amorphous SiO2 with 4.1 OH per nm², Si atom (in C4H11OSi; bonded to O and 2 C, and to O of the surface) of the adsorbed product of the step O-H* + SiMe3(OEt) → O-SiMe2(OEt)* + CH4, coverage 0.69 per nm²; r2SCAN ΔSCF on r2SCAN+rVV10 geometries (remark: not checked against measurements; one small patch, and a learned potential made the glass; the surface is metastable, as it has a lower form; the product may have lower forms); core-level Si 2p3/2 binding-energy shift (relative to Si bonded to O and 3 C in gaseous SiMe3(OEt)) 1.03 eV; initial-state part of the Si 2p3/2 shift (relative to Si bonded to O and 3 C in gaseous SiMe3(OEt)) 1.49 eV; final-state (screening) part of the Si 2p3/2 shift (relative to Si bonded to O and 3 C in gaseous SiMe3(OEt)) -0.46 eV
hydroxylated α-Al2O3(0001), with 15.3 bridging OH per nm², Si atom (bonded to 3 Cl and Si, and to O of the surface) of intact adsorbed Si2Cl6, coverage 0.73 per nm²; r2SCAN ΔSCF on r2SCAN+rVV10 geometries (remark: not checked against measurements; partly dissociated, with a bond stretched by over 18%; a bond of the surface opens); core-level Si 2p3/2 binding-energy shift (relative to Si bonded to 3 Cl and Si in gaseous Si2Cl6) -2.95 eV; initial-state part of the Si 2p3/2 shift (relative to Si bonded to 3 Cl and Si in gaseous Si2Cl6) -2.04 eV; final-state (screening) part of the Si 2p3/2 shift (relative to Si bonded to 3 Cl and Si in gaseous Si2Cl6) -0.91 eV